ωB97X-D3(BJ) gives gaseous Mo(CO)4(PH3) (name: tetracarbonyl(phosphine)molybdenum) a shortest Mo-C distance (center to ligand) of 1.927 Å, a longest Mo-C distance (center to ligand) of 2.047 Å, a Mo-P distance of 2.455 Å, a smallest C-Mo-C angle of 88 degrees, a largest C-Mo-C angle of 177 degrees and a smallest C-Mo-P angle of 90 degrees.
ωB97X-D3(BJ) gives gaseous Mo(PhEt)2 (name: bis(ethylbenzene)molybdenum) a shortest Mo-C distance (center to ligand) of 2.257 Å, a longest Mo-C distance (center to ligand) of 2.264 Å and a PhEt-Mo-PhEt angle of 180 degrees.